Calculated properties

Crystal; Case; Functional; Remark; Result
the reaction Ir(MeCp)(cod)* → Ir(MeCp)* + cod* on Ir(111) precovered with 5.6 CO per nm²; 1.61 nm² cell, cod: 1,5-cyclooctadiene; r2SCAN+rVV10//rev-vdW-DF2; "the same calculation in rev-vdW-DF2 missed its lab check on clean surfaces' barriers; a lower path, on which other bonds change too, may exist; DFT didn't follow the whole path"; "activation energy from the adsorbed reactant 1.99 eV; apparent activation barrier, referenced to the gas-phase reactant 0.56 eV"
reaction cyclo[C(CH3)N(CH3)SiHN(CH3)]* → SiHN(C(CH3)(NCH3))(CH3)* on Ni/Si-terminated NiSi(010) (axes b < a < c); -; r2SCAN+rVV10//rev-vdW-DF2; the same calculation in rev-vdW-DF2 missed its lab check; activation energy from the adsorbed reactant 0.08 eV
the reaction HCOOH* → HCOO* + H* on Mo(110) precovered with 3.6 PF3 per nm²; 1.12 nm² cell; rev-vdW-DF2; this method missed its lab check on clean surfaces' barriers; "activation energy from the adsorbed reactant 0.70 eV; activation energy of the reverse reaction from the separately adsorbed products 1.81 eV; difference in gas-referenced transition-state energy between the covered and clean surfaces (covered − clean) -0.05 eV"
reaction iPr-amd* → CH3CH(CH3)NC(CH3)NC(CH3)CH3* + H* on Al-terminated Ni2Al3(10-11); iPr-amd: N,N'-diisopropylacetamidinate; RPBE//rev-vdW-DF2; -; activation energy from the adsorbed reactant 1.61 eV
elementary step AlH(CH3)2* → Al(CH3)2* + H* on the Al-terminated (100) surface of RuAl at a preadsorbed Al coverage of 14.9 nm⁻²; periodic surface cell of 1.07 square nanometres; RPBE//rev-vdW-DF2; "the barrier may be too high, as the path starts above the reactants' lowest state; the layer is metastable"; "activation energy from the adsorbed reactant 0.56 eV; activation energy of the reverse reaction from the separately adsorbed products 0.46 eV; apparent activation barrier, referenced to the gas-phase reactant -0.38 eV; difference in gas-referenced transition-state energy between the covered and clean surfaces (covered − clean) -0.09 eV"
reaction Ru(C2H5)Cp(CO)2* → Ru(cyclo[CCHCHCHCH])(C2H5)(CO)2* + H* on Ru(0001) precovered with 10.1 O per nm²; periodic surface cell of 1.59 square nanometres; RPBE//rev-vdW-DF2; the reactant is unbound in this method, so this means little; activation energy from the adsorbed reactant 0.24 eV
AlCl3* → AlCl2* + Cl* on Al/Ni-terminated NiAl(110) with 1.2 iPr-dad per nm²; 1.64 nm² cell, iPr-dad: 1,4-diisopropyl-1,4-diazabutadiene; r2SCAN+rVV10//rev-vdW-DF2; the same calculation in rev-vdW-DF2 missed its lab check on clean surfaces' barriers; "activation energy from the adsorbed reactant 0.35 eV; apparent activation barrier, referenced to the gas-phase reactant -1.88 eV"
dissociation of adsorbed SiBr2CH3 into adsorbed SiBrCH3 and Br on W(110); -; r2SCAN+rVV10//rev-vdW-DF2; "the same calculation in rev-vdW-DF2 missed its lab check; further bonds break past the saddle; the top lies below the separated reactants or products"; activation energy from the adsorbed reactant 0.00 eV
reaction Al(MeCp)I2* → AlI2* + (MeCp)* on Al-terminated D023-ZrAl3(110); -; rev-vdW-DF2; this method missed its lab check; "activation energy from the adsorbed reactant 0.17 eV; apparent activation barrier, referenced to the gas-phase reactant -2.33 eV"
bond scission in adsorbed SiIN(CH3)2 yielding SiN(CH3)2* + I* on the Si/Ti-terminated (131) plane of the C54 polymorph of TiSi2 (Miller indices for a < b < c); -; optB88-vdW//rev-vdW-DF2; "the same calculation in rev-vdW-DF2 missed its lab check; a bond is so stretched that an adsorbate may be little more than its pieces"; activation energy from the adsorbed reactant 0.38 eV
reaction HCl* → Cl* + H* on Si-terminated MnP-type RhSi(011) (axes b < a < c) precovered with 8.8 Cl per nm²; periodic surface cell of 1.58 square nanometres; rev-vdW-DF2; "this method missed its lab check on clean surfaces' barriers; the saddle has no imaginary mode on a rigid slab"; "activation energy from the adsorbed reactant 0.45 eV; activation energy of the reverse reaction from the separately adsorbed products 1.05 eV"
surface reaction SiH2Cl2_ads → SiH2Cl_ads + Cl_ads on CoSi2(110), Co/Si termination; -; optB88-vdW//rev-vdW-DF2; "the same calculation in rev-vdW-DF2 missed its lab check; it probably has a faster way to split"; "activation energy from the adsorbed reactant 0.48 eV; apparent activation barrier, referenced to the gas-phase reactant -0.02 eV"
Ta(CH3)3Cl2(ads) → Ta(CH2)(CH3)2Cl2(ads) + H(ads) on Al3Ta(110) (Al termination, Ta precoverage 17.9 nm⁻²); periodic surface cell of 1.4 square nanometres; RPBE//rev-vdW-DF2; it may split as it lands; activation energy from the adsorbed reactant 0.24 eV
AlClI3* dissociating to AlI3* + Cl* on Al/Cu-terminated η2-CuAl(001) (b < c < a); -; optB88-vdW//rev-vdW-DF2; the same calculation in rev-vdW-DF2 missed its lab check; activation energy from the adsorbed reactant 0.01 eV
AlI3(ads) → AlI2(ads) + I(ads) on Al3Ti(110) (Al termination, Cl precoverage 10.0 nm⁻²); periodic surface cell of 1.4 square nanometres; rev-vdW-DF2; "this method missed its lab check on clean surfaces' barriers; the surface itself rearranges; the layer has a lower arrangement that the search missed; may include a further rebuilding of the surface"; activation energy from the adsorbed reactant 1.37 eV
reaction SiH2I2* → SiH2I* + I* on Si-terminated IrSi(011) (axes b < a < c) precovered with 4.4 PF3 per nm²; periodic surface cell of 1.57 square nanometres; optB88-vdW//rev-vdW-DF2; the same calculation in rev-vdW-DF2 missed its lab check on clean surfaces' barriers; "activation energy from the adsorbed reactant 1.42 eV; apparent activation barrier, referenced to the gas-phase reactant 0.88 eV"
CH2CHCH* → CHCHCH* + H* step on the (101) face of Al/Cu-terminated θ-CuAl2; -; optB88-vdW//rev-vdW-DF2; "the same calculation in rev-vdW-DF2 missed its lab check; the surface itself rearranges"; activation energy from the adsorbed reactant 1.24 eV
reaction cod* → cyclo[CH2CH2CHCHCH2CHCHCH]* + H* on Pt(111); cod: 1,5-cyclooctadiene; rev-vdW-DF2; this method missed its lab check; "activation energy from the adsorbed reactant 0.67 eV; apparent activation barrier, referenced to the gas-phase reactant -1.54 eV"
reaction Rh(C2H4)2(Cp)* → Rh(cyclo[CCHCHCHCH])(C2H4)2* + H* on Rh(211) precovered with 7.9 O per nm²; periodic surface cell of 1.78 square nanometres; optB88-vdW//rev-vdW-DF2; "the same calculation in rev-vdW-DF2 missed its lab check on clean surfaces' barriers; the layer rearranges into a higher form than its reference, and a lower one may exist; an adsorbate's ring lies on the surface, and has nearly left its metal; an adsorbed state may be short-lived; the barrier may be too high, as the path starts above the reactants' lowest state"; activation energy from the adsorbed reactant 1.13 eV
surface reaction CH2CHCHCH_ads → CHCHCHCH_ads + H_ads on HfN(100), Hf/N termination; -; optB88-vdW//rev-vdW-DF2; the same calculation in rev-vdW-DF2 missed its lab check; activation energy from the adsorbed reactant 1.01 eV
the reaction SiHCl3* → SiHCl2* + Cl* on Si-terminated PtSi(011) (axes b < a < c) precovered with 3.8 CH2CHCH2 per nm²; 1.58 nm² cell; r2SCAN+rVV10//rev-vdW-DF2; "the same calculation in rev-vdW-DF2 missed its lab check on clean surfaces' barriers; the barrier may be too high, as the path starts above the reactants' lowest state; the layer rearranges into a higher form than its reference, and a lower one may exist; DFT didn't follow the whole path"; "activation energy from the adsorbed reactant 1.73 eV; activation energy of the reverse reaction from the separately adsorbed products 2.55 eV; apparent activation barrier, referenced to the gas-phase reactant 1.26 eV"
the reaction SiI3OCH3* → CH3O* + SiI3* on Si-terminated ZrSi2(021) (axes c < a < b); -; rev-vdW-DF2; "this method missed its lab check; the path may rise further; only an estimate, as no saddle converged; further bonds break past the saddle"; "activation energy from the adsorbed reactant 0.15 eV; apparent activation barrier, referenced to the gas-phase reactant -0.71 eV"
the reaction cyclo[CH2CH2CH2CH2CH]* → cyclo[CH2CH2CH2CHCH]* + H* on Si-terminated Mo5Si3(110); -; optB88-vdW//rev-vdW-DF2; the same calculation in rev-vdW-DF2 missed its lab check; activation energy from the adsorbed reactant 1.04 eV
reaction Ti(N(CH3)2)2Cl2* → Ti(CH3NCH2)(N(CH3)2)Cl2* + H* on Al-terminated γ-TiAl(110) precovered with 5.8 C2H5 per nm²; periodic surface cell of 1.37 square nanometres; RPBE//rev-vdW-DF2; "the surface itself rearranges; may include a further rebuilding of the surface; the reactant is unbound in this method, so this means little"; activation energy from the adsorbed reactant 2.74 eV